Calculated properties

compound  symmetry  case  lab value  theory  remark  result
Ga4Al3N7  Cm  -  -  PET-OMat-S (machine-learned potential)  -  heat of formation -0.91 eV per atom
cubic NiBi2 intermetallic  No. 205  (110) face, t_film = 9.2 Å  -  rev-vdW-DF2  -  vacuum work function 4.22 eV
rhombohedral potassium trifluorostannate(II) (KSnF3)  No. 148  -  -  DD-r2SCANH  -  theoretical largest Eg near the Fermi energy 7.020 eV; theoretical ε(lowest unoccupied) − ε(highest occupied) 7.020 eV
(010) monoclinic RuSbAs surface  No. 14  t_film = 16.1 Å  -  HSEsol  -  electron affinity χ 4.76 eV
marrite (AgPbAsS3)  -  (001) face, t_film = 10.8 Å  -  vdW-DF-C09  -  theoretical minimum vertical band gap 1.644 eV
ZrPd7As2  I4/mmm  -  -  PBEsol  without LO-TO splitting  highest-frequency Γ mode without LO–TO splitting 230 cm^-1
cubic perovskite strontium metasilicate  -  silicon-site iridium (Ir_{Si}), on 1 of 8 sublattice sites  -  DD-PBE0  doubtful: the run may have ended in a false, metastable or unconverged electronic or spin state  theoretical ε(lowest unoccupied) − ε(highest occupied) 2.223 eV
MgB  R-3m  (11-20) surface, 9.4 Å film  -  r2SCAN  doubtful  DOS within ~0.2 eV of EF 0.325 states/eV per atom
monoclinic ZrIrNi intermetallic  No. 11  -  -  r2SCAN  -  DOS within ~0.4 eV of EF 0.726 states/eV per atom
(100) tetragonal lanthanum iridium platinum phosphide La2Ir2Pt2P3 surface  No. 119  t_film = 4.1 Å  -  HSE06  doubtful: it includes the strain energy of another functional's geometry  surface formation energy 1.58 J/m^2
monoclinic TaPtSe3Te  No. 8  2D form, 4-layer slab  -  r2SCAN+D3(BJ)  doubtful  vacuum work function 4.37 eV
cubic LaYRuCu intermetallic  No. 216  (110) face, t_film = 9.8 Å  -  r2SCAN  -  mean NN distance 2.727 angstrom; z_max − z_min of the slab's atomic positions 7.827 angstrom; separation of the closest pair of atoms 2.492 angstrom
trigonal manganese rhodium antimonide Mn2Rh3Sb  No. 164  -  -  MACE-MPA-0 (machine-learned potential)  -  heat of formation -0.34 eV per atom
tetragonal yttrium scandium indium nitride Y2Sc5InN8  No. 123  neutral vacant nitrogen site (Va_{N}) (next to 2 In, 2 Sc and 2 Y), 32-atom supercell, referenced to the pure elements  -  PET-OMAD-S (machine-learned potential)  -  formation enthalpy 2.15 eV
monoclinic CrPS3Te  No. 12  2D form, 1L  -  HISS  -  ionization energy 6.94 eV
tetragonal calcium lanthanum telluride CaLa4Te5  No. 87  neutral interstitial carbon atom (C_{i}), cell size N_atoms = 30  -  SOGGA  -  DOS within ~0.4 eV of EF 0.501 states/eV per atom
(100) tetragonal indium aluminum antimonide InAl4Sb5 surface  No. 119  t_film = 4.4 Å  -  MGGAC  -  electron affinity χ 3.64 eV
tetragonal Sc2MoGa5 intermetallic  No. 107  (100) face, t_film = 15.3 Å  -  r2SCAN  -  vacuum work function 4.43 eV
orthorhombic barium gallium silicide Ba2Ga3Si  No. 69  silicon-site germanium (Ge_{Si}), on 1 of 4 sublattice sites  -  HSE06  -  DOS within ~0.4 eV of EF 0.333 states/eV per atom
tetragonal VFeRh14 intermetallic  No. 123  neutral vacant rhodium site (Va_{Rh}) (site 4 of 5), cell size N_atoms = 32  -  r2SCAN  -  DOS within ~0.4 eV of EF 1.156 states/eV per atom; electron spin polarization in an energy window around EF 1.59 %; total magnetic moment per cell 7.592 μB; highest spin magnetic moment among all atomic sites 3.406 μB
orthorhombic Ag2ZnSnS2Te2  No. 42  neutral vacant silver site (Va_{Ag}), cell size N_atoms = 32  -  r2SCAN  -  mean radial shift ⟨Δr⟩ of the defect's first neighbours (negative if inward) -0.146 angstrom; max. displacement of host atoms 0.223 angstrom
rhombohedral nickel phosphorus triselenide (NiPSe3)  No. 148  2D form, 2-layer slab  bulk NiPSe3 (C2/m): optical gap = 1.2 eV  HSE06+D3  not the ground state  theoretical band-gap energy 1.73 eV
orthorhombic titanium nickel phosphide Ti4Ni2P3  No. 38  -  -  MACE-MPA-0 (machine-learned potential)  -  atomic volume 13.2 A^3/atom
monoclinic HgZnSSe  No. 8  -  -  PBEsol  -  atomic volume 23.8 A^3/atom